Computed values

According to r2SCAN, the tetragonal Sr8Ti8N15(0 0 1) surface [P-4m2, #115] has a specific surface energy of 0.73 J/m2.
At the PBEsol with the coupling to phonons, with spin-orbit coupling level, tetragonal Nb6Bi [P4/nmm, #129] shows a Sommerfeld constant γ calculated with spin-orbit interaction of 38.64 mJ/(mol K²).